Calculated properties

RbPb(CO3)F (space group P-6m2, hexagonal) by G0W0 with the Bethe-Salpeter equation (from r2SCAN) -> lowest G₀W₀-BSE excitation energy at Q = 0 5.26 eV, calculated excitonic binding energy entering the optical bandgap 0.90 eV
Zn14As2S17 (space group Cm) by G0W0 with the Wannier-Mott model (from r2SCAN) -> lowest G₀W₀-BSE excitation energy at Q = 0 2.27 eV